Computed values

r2SCAN run on 4H-CSi (space group P63mc), Pt at an interstitial site, 4H, q = -2 finished: atoms-in-molecules (AIM) charge of one silicon atom 2.6 Å from the defect's center = 2.72 e, atoms-in-molecules (AIM) charge of one carbon atom 2.8 Å from the defect's center = -2.66 e, atoms-in-molecules (AIM) charge of one carbon atom 3.0 Å from the defect's center = -2.79 e, atoms-in-molecules (AIM) charge of one silicon atom 3.0 Å from the defect's center = 2.73 e, atoms-in-molecules (AIM) charge of one silicon atom 3.1 Å from the defect's center = 2.71 e, C QTAIM charge (single atom, 3.3 Å from the defect centre, lower-valued of 2 site types there) = -2.82 e
r²SCAN on r²SCAN+rVV10 geometries run on hydrogen-passivated Si0.5Ge0.5(100)-2×1 surface (one H on each dimer atom), Si atom (in Cl5Si2; bonded to 3 Cl and Si) of the adsorbed product of the step Si-H* + Si2Cl6 → Si-Si(SiCl3)Cl2* + HCl (SiCl3 = trichlorosilyl), adsorbate coverage of 0.82 per nm² (remark: one random arrangement of the alloy; the product may have lower forms) finished: atoms-in-molecules (AIM) charge on Si in the ground state = 2.03 e, atoms-in-molecules (AIM) charge on Si with the core vacancy present and its charge counted = 1.35 e, adsorbate's uptake of Bader electrons in response to core ionisation (overstates the charge transfer) = 0.35
r²SCAN on r²SCAN+rVV10 geometries run on bare Ge(100), with buckled dimers (p(2×2)), Si atom (in Cl3Si; bonded to 3 Cl, and to Ge of the surface; one of 2 alike) of the adsorbed product of the step Si2Cl6 → SiCl3* + SiCl3* (SiCl3 = trichlorosilyl), coverage 0.78 per nm² (remark: the product may have lower forms) finished: atoms-in-molecules (AIM) charge on Si in the ground state = 2.15 e, atoms-in-molecules (AIM) charge on Si with the core vacancy present and its charge counted = 1.53 e, adsorbate's uptake of Bader electrons in response to core ionisation (overstates the charge transfer) = 0.61, CLS_max − CLS_min for Si 2p3/2 over like atoms (initial state) = 0.17 eV
r²SCAN on r²SCAN+rVV10 geometries run on bare hexagonal La2O3(0001) surface, Si atom (in ClH2Si; bonded to 2 H and Cl, and to O of the surface) of reacted SiH2Cl2 (split into ClH2Si (on La and O) and Cl (on La)), adsorbate coverage of 0.83 per nm² (remark: other products may be lower) finished: atoms-in-molecules (AIM) charge on Si in the ground state = 2.82 e
r²SCAN on r²SCAN+rVV10 geometries run on Cl–Si(100)(2×1) with one Si–Cl bond per dimer atom, surface Si atom (bonded to Cl and 3 Si, and to C of the adsorbate; 1.8 Å below the adsorbate-free surface's top heavy atom) beside intact adsorbed CH2, adsorbate coverage of 0.85 per nm² (remark: at best metastable, as a reacted form is lower) finished: atoms-in-molecules (AIM) charge on Si in the ground state = 1.31 e, atoms-in-molecules (AIM) charge on Si with the core vacancy present and its charge counted = -0.13 e
r2SCAN run on rhombohedral AlLaO3 (space group R-3c), pair made of a Si substitutional on Al and a Ca substitutional on La, charge 0, atom: Si with 6 O at 1.79 to 1.83 Å, part of the defect finished: QTAIM atomic charge of Si in the ground state = 3.22 e
r²SCAN on r²SCAN+rVV10 geometries run on bare (0001)-oriented β-Si3N4 surface, surface Si atom (bonded to 3 N, and to O of the adsorbate; 0.3 Å below the adsorbate-free surface's top heavy atom; Si-N 1.70 to 1.77 Å, Si-adsorbate O 1.69 Å) beside intact adsorbed CoCp(CO)2, adsorbate coverage of 0.67 per nm² (remark: the surface is metastable, as it has a lower form) finished: atoms-in-molecules (AIM) charge on Si in the ground state = 3.07 e, atoms-in-molecules (AIM) charge on Si with the core vacancy present and its charge counted = 2.99 e